ScHf3Nb2 [P-62m]
functional: rMS-RPBEl
enthalpy of formation: 0.15 eV per atom

cubic ReSTe [F-43m]
functional: PET-OMat-S (machine-learned potential)
enthalpy of formation: -0.41 eV per atom

orthorhombic LaTaTe₄ [Cmc2₁]
functional: r2SCAN
enthalpy of formation: -0.78 eV per atom

SnZrI6 [R-3]
functional: r2SCAN
enthalpy of formation: -1.02 eV per atom

monoclinic Lu₄N₂S₂Se [C2/m]
functional: PBEsol
enthalpy of formation: -1.91 eV per atom

trigonal Mg₂S₄SeTeZn₄ [P3]
functional: PBEsol
enthalpy of formation: -0.90 eV per atom

tetragonal BaGe₂NiRh [I-4m2]
functional: optB86b-vdW
enthalpy of formation: -0.59 eV per atom

Mg2Sn2Se3Te [Cm]
functional: MACE-MPA-0 (machine-learned potential)
enthalpy of formation: -0.71 eV per atom

orthorhombic Ag₂AuCu₃In₃Y₃ [Imm2]
functional: SOGGA
enthalpy of formation: -0.42 eV per atom

rhombohedral O₈Sb₂Sr₃ [R-3m]
functional: PBEsol
enthalpy of formation: -2.15 eV per atom

cubic Ba₂CaO₆Se [Fm-3m]
functional: TM
enthalpy of formation: -2.35 eV per atom

Sn3Ge5 [R3m]
functional: PBEsol
enthalpy of formation: 0.08 eV per atom

cubic F₆In₂MnZn [Fm-3m]
functional: OFR2
remark: doubtful: it includes the strain energy of another functional's geometry
enthalpy of formation: -2.03 eV per atom

Cs2SrPb2Se4 [C2/m]
functional: vdW-DF-cx
remark: doubtful: it includes the strain energy of another functional's geometry
enthalpy of formation: -1.10 eV per atom

tetragonal Br₄CoLi [I-4]
functional: r2SCAN
enthalpy of formation: -0.99 eV per atom

BaLi2SiTe3Se [Cm]
functional: LDA
remark: doubtful: it includes the strain energy of another functional's geometry
enthalpy of formation: -0.97 eV per atom

trigonal Cu₂Mg₂P₄Sr₃ [P-3m1]
functional: r2SCAN
enthalpy of formation: -1.04 eV per atom

Al4AsBi3 [R3m]
functional: r2SCAN+SOC
remark: doubtful: it includes the strain energy of another functional's geometry
enthalpy of formation: -0.08 eV per atom

tetragonal Al₃IrRu₄Ti₂ [P4mm]
functional: HSE06
remark: doubtful: it includes the strain energy of another functional's geometry
enthalpy of formation: -1.03 eV per atom

GaBNP [P3m1]
functional: HSE06
enthalpy of formation: -0.07 eV per atom

C2H3HgClN [P21/m]
functional: optB86b-vdW
remark: doubtful: it includes the strain energy of another functional's geometry
enthalpy of formation: 0.03 eV per atom

monoclinic CTaZr [C2/m]
functional: r2SCAN+SOC
enthalpy of formation: -0.66 eV per atom

tetragonal AgInSn₂ [P4/mmm]
functional: WC
enthalpy of formation: 0.01 eV per atom

orthorhombic AsAuCs₂ [Cmcm]
functional: HSE06
remark: doubtful: it includes the strain energy of another functional's geometry
enthalpy of formation: -0.53 eV per atom

cubic Ca₂Ru [Fm-3m]
functional: mBEEF
enthalpy of formation: 0.54 eV per atom

SiGe4C [Cm]
functional: SevenNet-l3i5 (machine-learned potential)
remark: doubtful: it relaxed to a cell whose proportions differ from the given one's by over 8%
enthalpy of formation: 0.32 eV per atom

Zr6AlGa2N3 [C2/m]
functional: r2SCAN+D3(BJ)-ATM+SOC
remark: doubtful: it includes the strain energy of another functional's geometry
enthalpy of formation: -1.23 eV per atom

triclinic ordered AuPTe₀.₅Se₁.₅ [P1]
functional: HSE06+D3(BJ)
enthalpy of formation: 0.05 eV per atom

NiAs-type CuSn [P6₃/mmc]
functional: PBEsol
enthalpy of formation: -0.07 eV per atom

trigonal ordered Cs₁.₅Rb₀.₅NaP [P3m1]
functional: HSE06
remark: doubtful: it relaxed to a cell whose proportions differ from the given one's by over 8%
enthalpy of formation: -0.25 eV per atom

NbPtAl2 [P4/mmm]
functional: RPA@r2SCAN
enthalpy of formation: -0.66 eV per atom

monoclinic ordered AgInTe₀.₅Se₁.₅ [C2]
functional: PBEsol
enthalpy of formation: -0.33 eV per atom